Simulation summary

r2SCAN gives trigonal CrLiCs2Br6(10-10) surface in P-3m1 (6.4 Å thick film) an ionization energy of 5.8 eV. r2SCAN+D4 predicts that trigonal BiNa3(0001) surface in P-3c1 (14.4 Å thick film) has an ionization energy of 2.8 eV. HSE12s predicts that a (001)-oriented film of ordered Cd0.5Hg0.5Te (thickness t ≈ 12 Å (ordered-cell indices), Se substitution at the outermost Te sites) has an ionization energy of 5.3 eV. LDA predicts that a sheet of TlBr in Cmcm (1 layer) has an ionization energy of 5.5 eV.